orthorhombic Fe5Ir [Cmmm]
functional: DFT-r2SCAN
avg. Bader charge (Fe): 0.22 e
avg. Bader charge (Ir): -1.10 e

orthorhombic V12Al3Sn [Pmmm]
functional: DFT-r2SCAN
avg. Bader charge (V): 0.20 e
avg. Bader charge (Al): -0.37 e
avg. Bader charge (Sn): -1.32 e